Calculated properties

- freestanding (011)-oriented monoclinic HfO2 (P21/c) thin film with a thickness of 8 cation layers, HF uptake: 1 per 37 Å² per face: r2SCAN+rVV10 (remark: not checked against measurements) mean bond length of F bound to 1 cation (at the surface) 1.92 Å, mean Bader charge of F bound to 1 cation (at the surface) -0.71 e, mean bond length of O bound to 3 cations (at the surface) 2.10 Å, mean Bader charge of O bound to 3 cations (at the surface) -1.31 e, mean bond length of OH bound to 2 cations (at the surface) 2.17 Å, mean Bader charge of OH bound to 2 cations (at the surface) -0.67 e